We ran HSE06 on the Zr<sub>Hf</sub>-Ca<sub>Hf</sub> complex in m-HfO<sub>2</sub> (charge -1, spin 1/2, about C1 symmetry, nucleus: Hf with 7 O at 2.03 to 2.34 Å, 2.04 Å from the atom with the most spin) (remark: this charge is never the stable one) and found that its atomic spin population (Voronoi partitioning) is -0.016 electrons, its atomic s spin population ρ<sub>s</sub> (PAW sphere) is -0.001 electrons, its PAW-sphere p spin population of the atom is -0.001 electrons and its integrated d spin density inside the atomic PAW sphere is -0.015 electrons.